Calculated properties

Formula, Space group, measured, Functional, Result
tin dioxide, Pnma, "SnO2 (P42/mnm): cohesive energy = 1381.1 kJ/mol, or 4.7714 eV per atom (standard enthalpy of atomisation at 298 K); SnO2 (cassiterite, P42/mnm): density = 7 g/cm³ (synthetic)", r2SCAN+rVV10, density ρ 6.51 g/cm^3; cohesive energy 4.90 eV/atom
CsIrTe2, R-3m, -, r2SCAN+rVV10, density ρ 7.94 g/cm^3; signed distance to the hull of all other phases (positive above) 68 meV/atom; cohesive energy 3.96 eV/atom
Au1 I2 La1, C2/m, -, r2SCAN+rVV10, density ρ 7.46 g/cm^3; signed distance to the hull of all other phases (positive above) 174 meV/atom; cohesive energy 4.00 eV/atom
N2 Na1 Sc6, P3, -, DFT (r2SCAN), density ρ 2.88 g/cm^3; signed distance to the hull of all other phases (positive above) 74 meV/atom; cohesive energy 4.77 eV/atom; N(E_F) 0.53 per eV per atom
O6 Rb1 Sb1 Te1, P3̄1c, -, DFT (r2SCAN), density ρ 4.69 g/cm^3; signed distance to the hull of all other phases (positive above) 24 meV/atom; cohesive energy 4.00 eV/atom
N5 Ti2 W2, P3̄m1, -, DFT (r2SCAN), density ρ 9.42 g/cm^3; signed distance to the hull of all other phases (positive above) 245 meV/atom; cohesive energy 6.40 eV/atom; N(E_F) 0.35 per eV per atom
carbon subsulfide, Cmce, -, r2SCAN+rVV10, density ρ 1.62 g/cm^3; signed distance to the hull of all other phases (positive above) 661 meV/atom; cohesive energy 5.20 eV/atom
Cs2La2S3, P-6m2, -, r2SCAN+rVV10, density ρ 4.20 g/cm^3; signed distance to the hull of all other phases (positive above) 45 meV/atom; cohesive energy 4.66 eV/atom; N(E_F) 0.42 per eV per atom
In1 Li1 Na4 O4, Pmmn, -, DFT (r2SCAN), density ρ 3.27 g/cm^3; signed distance to the hull of all other phases (positive above) 57 meV/atom; cohesive energy 3.57 eV/atom
Ac1 Pd5 Si1, P4/mmm, -, DFT (r2SCAN), density ρ 10.47 g/cm^3; signed distance to the hull of all other phases (positive above) 80 meV/atom; cohesive energy 4.79 eV/atom; N(E_F) 0.17 per eV per atom
Co1 Hf3 Si3, Cmcm, -, DFT (r2SCAN), density ρ 10.23 g/cm^3; signed distance to the hull of all other phases (positive above) 1 meV/atom; cohesive energy 6.25 eV/atom; N(E_F) 0.27 per eV per atom
Au2 Hf2 Os2 Ti1, I4/mmm, -, DFT (r2SCAN), density ρ 16.34 g/cm^3; signed distance to the hull of all other phases (positive above) 99 meV/atom; cohesive energy 6.39 eV/atom; N(E_F) 0.37 per eV per atom